Formula, Symmetry, System, Functional, Result
ScPb2TaO6, Amm2, "In substituting for Pb, 1 in 8", PBEsol, cell parameter a 8.073 Å; b lattice parameter 5.759 Å; unit-cell edge length c 5.845 Å; mean dopant–neighbour distance over the 3 closest atoms 2.248 Å; relative change in mean atomic volume -0.092 %
B2CS, R3m, "neutral S vacancy, 28-atom cell, from the pure elements", PBEsol, defect formation energy 2.48 eV